{"compound": "jeppeite (K2Ti6O13)", "method": "r2SCAN meta-GGA", "electronic permittivity": 4.79, "ionic permittivity": 28.3, "refractive index": 2.19, "birefringence": 0.252, "reflectance below the gap": 0.139, "electronic polarisability [Å³ per formula unit]": 35.5}